Simulation summary

Task: estimate the DFT-r2SCAN result for one impact of a neutral 25 eV Ar atom on Ge(100)-(2×1):Cl with one Cl per dimer Ge atom (impinging normally, impact parameters 0.90 Å (Cl, 2.0 Å above the top) and 0.65 Å (Ge, at the top), slab 0 K) (remark: not checked against measurements; one trajectory, not a mean).
Answer: total-energy difference, final state (relaxed slab, departed species at rest) minus initial state (undisturbed slab, free projectile) 1.73 eV

Task: estimate the B3LYP-D4/C-PCM result for the intermediate in the aqueous oxidation of In(OH)2(H2O)-AsH2 (a cluster model of InAs) by H2O2 at the In-As bond (2 further explicit waters, etchant at 1 mol/L, multistep oxidation; at this point: with the bond whole and a new group other than water on the metal).
Answer: In–As(leaving group) distance 2.591 Å

Q: What does DFT-HSE06 give for the V_Si–P_Ge center in zinc-blende Si0.5Ge0.5 in F-43m (chemically ordered alloy, total spin moment of 1 μ_B in the 0 charge state and 2 μ_B in the -1 charge state) (remark: the spin is unsure; such energies were too low in their lab check)?
A: The vertical transition energy for radiative electron capture, initial charge state 0 is 0.45 eV, the Franck-Condon photoionization energy for electron release from charge -1 is 0.77 eV, the vertical optical emission energy, defect to valence band, charge -1 before capture is 0.32 eV and the vertical hole photoionization energy of the defect in charge state 0 is 0.65 eV.

Task: estimate the PBEsol on HSE06 geometries result for F on C's site next to vanadium (V, which isn't a vacancy) on Si's site in 4H-SiC in P63mc (4H polytype, charge 0, spin 1, on the hexagonal site of Si and the quasi-cubic site of C, about Cs symmetry, nucleus: Si with 4 C at 1.85 to 1.91 Å, 3.09 Å from the atom with the most spin, mean of 2 alike).
Answer: atomic spin population (Voronoi partitioning) 0.019 electrons

Q: What does HSE06-D3//r2SCAN+rVV10 give for hexafluoroacetylacetone (enol) adsorbed on GaN(0001), with NH2 on three in four of the top Ga atoms and NH3 on the rest (intact molecule, surface coverage 0.95 nm^-2) (remark: not checked against measurements; the slab has an unscreened polarization field; at best metastable, as a reacted form is lower in r2SCAN+rVV10)?
A: The adsorption energy (negative if bound) is -0.54 eV.

Task: estimate the r2SCAN+rVV10 result for a free-standing (100) film of 6 cation layers cut from polar orthorhombic (Pca21) HfO2 (polar axis c, 1×2 cell, bare, doped with 1 Zr for Hf per 51 Å² cell, dopants in the outermost cation layer) (remark: this method missed its lab check).
Answer: segregation energy from the film's middle (negative if favorable) -0.150 eV per Zr

Q: What does HSE06 on r2SCAN geometries give for a Ga atom (bonded to 4 O; 3.62 Å from the defect) at an O vacancy (charge +2; the missing O was bonded to 1 Ga and 2 Zn; nearest metals Zn at 2.5 Å, Zn at 2.5 Å, Ga at 2.8 Å, Ga at 3.1 Å and Ga at 3.4 Å) in amorphous Ga-Zn oxide (Ga:Zn = 1:1) (remark: such values missed their lab check; a learned potential made the glass; includes a lasting rearrangement of the glass)?
A: The quadrupole interaction constant C_Q of the ⁷¹Ga nucleus is -15.6 MHz.

Task: estimate the DFT-PBEsol result for Mo diffusion along the (10-11)[1-210] symmetric tilt grain boundary in hcp Ru (remark: the same calculation in r2SCAN missed its lab check).
Answer: energy difference between substitutional Mo and the most stable state of Mo there 0.00 eV and substitutional molybdenum–ruthenium vacancy pair energy relative to the most stable molybdenum state there 2.16 eV